Calculated properties

GFN1-xTB (tight binding) predicts that Pb2TeSe (space group P4/mmm, no. 123) has a volume of 28 Å³ per atom.